Simulation summary

SrNi5 in No. 191, wavelength: 633, thickness: 10 by r2SCAN => metric chroma (C*) 7, total solar absorptance of a smooth, flat surface 37 %, visible light transmission (VLT) at 10 nm film thickness 26 %, spectral bandwidth of optical hyperbolicity 0.00 eV, difference in %R between polarizations (λ = 633 nm) 4 points
Sc3CoC4H in No. 71, wavelength: 633, thickness: 10 by r2SCAN => metric chroma (C*) 7, total solar absorptance of a smooth, flat surface 54 %, light transmittance τv for a 10-nm-thick layer 37 %, spectral bandwidth of optical hyperbolicity 0.09 eV